First-principles data

compound; functional; remark; step-edge diffusion barrier (hopping along the step's foot) [eV]; ES barrier for descent by hopping, E_saddle(step) − E_saddle(terrace) [eV]; Ehrlich-Schwoebel (ES) barrier, exchange mechanism, as descent saddle minus terrace saddle [eV]
a single Ru adatom at an A step (with a square microfacet), with Ge in every third site of its edge, of Ru(0001); r2SCAN+rVV10; "this method missed its lab check on barriers; functionals disagree on its spin; the slab's magnetism may be an artefact; the added element's arrangement is assumed"; 1.312; 0.577; 0.094